DFT results

At the r2SCAN+rVV10 level, ordered Hg0.5Cd0.5Te (P-4m2) shows a vibrational free energy (50 K) of 14 meV/atom, a vibrational free energy (100 K) of 4 meV/atom, a vibrational free energy (200 K) of -32 meV/atom, a vibrational free energy (298 K) of -79 meV/atom, a vibrational free energy (600 K) of -269 meV/atom and a vibrational free energy (1000 K) of -581 meV/atom.
According to r²SCAN, CaNb4O11 (P6322) has a vibrational free energy (50 K) of 68 meV/atom, a vibrational free energy (100 K) of 67 meV/atom, a vibrational free energy (200 K) of 58 meV/atom, a vibrational free energy (298 K) of 42 meV/atom, a vibrational free energy (600 K) of -43 meV/atom and a vibrational free energy (1000 K) of -211 meV/atom.
According to r²SCAN, AgCuGaF6 (C2/c) has a vibrational free energy (50 K) of 47 meV/atom, a vibrational free energy (100 K) of 44 meV/atom, a vibrational free energy (200 K) of 29 meV/atom, a vibrational free energy (298 K) of 5 meV/atom, a vibrational free energy (600 K) of -109 meV/atom and a vibrational free energy (1000 K) of -317 meV/atom.
According to r²SCAN, LaAuO (P4/nmm) has a vibrational free energy (50 K) of 32 meV/atom, a vibrational free energy (100 K) of 25 meV/atom, a vibrational free energy (200 K) of 0.0 meV/atom, a vibrational free energy (298 K) of -36 meV/atom, a vibrational free energy (600 K) of -186 meV/atom and a vibrational free energy (1000 K) of -445 meV/atom.
According to r²SCAN, AgGeSbO5 (C2/c) has a vibrational free energy (50 K) of 68 meV/atom, a vibrational free energy (100 K) of 65 meV/atom, a vibrational free energy (200 K) of 54 meV/atom, a vibrational free energy (298 K) of 36 meV/atom, a vibrational free energy (600 K) of -57 meV/atom and a vibrational free energy (1000 K) of -234 meV/atom.
At the r2SCAN+rVV10 level, Ba2P2S6 (P21/c) shows a vibrational free energy (50 K) of 44 meV/atom, a vibrational free energy (100 K) of 40 meV/atom, a vibrational free energy (200 K) of 23 meV/atom, a vibrational free energy (298 K) of -4 meV/atom, a vibrational free energy (600 K) of -126 meV/atom and a vibrational free energy (1000 K) of -346 meV/atom.
At the r2SCAN+rVV10 level, CaAl2Se4 (Cccm) shows a vibrational free energy (50 K) of 35 meV/atom, a vibrational free energy (100 K) of 31 meV/atom, a vibrational free energy (200 K) of 12 meV/atom, a vibrational free energy (298 K) of -18 meV/atom, a vibrational free energy (600 K) of -150 meV/atom and a vibrational free energy (1000 K) of -384 meV/atom.
At the r2SCAN+rVV10 level, C5H7CdCl2N3O3 (P-1) shows a vibrational free energy (50 K) of 178 meV/atom, a vibrational free energy (100 K) of 177 meV/atom, a vibrational free energy (200 K) of 168 meV/atom, a vibrational free energy (298 K) of 156 meV/atom, a vibrational free energy (600 K) of 93 meV/atom and a vibrational free energy (1000 K) of -30 meV/atom.
At the r2SCAN+U level, NiP2O6 (C2/c) shows a vibrational free energy (50 K) of 99 meV/atom, a vibrational free energy (100 K) of 98 meV/atom, a vibrational free energy (200 K) of 92 meV/atom, a vibrational free energy (298 K) of 80 meV/atom, a vibrational free energy (600 K) of 13 meV/atom and a vibrational free energy (1000 K) of -126 meV/atom.
At the r²SCAN level, wurtz-stannite AgCd2GaS4 shows a vibrational free energy (50 K) of 33 meV/atom, a vibrational free energy (100 K) of 27 meV/atom, a vibrational free energy (200 K) of 6 meV/atom, a vibrational free energy (298 K) of -26 meV/atom, a vibrational free energy (600 K) of -166 meV/atom and a vibrational free energy (1000 K) of -410 meV/atom.
At the r²SCAN level, TiRhSi (Pnma) shows a vibrational free energy (50 K) of 44 meV/atom, a vibrational free energy (100 K) of 42 meV/atom, a vibrational free energy (200 K) of 29 meV/atom, a vibrational free energy (298 K) of 7 meV/atom, a vibrational free energy (600 K) of -102 meV/atom and a vibrational free energy (1000 K) of -305 meV/atom.
At the r²SCAN level, AgAlO2 (Pna21) shows a vibrational free energy (50 K) of 68 meV/atom, a vibrational free energy (100 K) of 65 meV/atom, a vibrational free energy (200 K) of 51 meV/atom, a vibrational free energy (298 K) of 31 meV/atom, a vibrational free energy (600 K) of -68 meV/atom and a vibrational free energy (1000 K) of -254 meV/atom.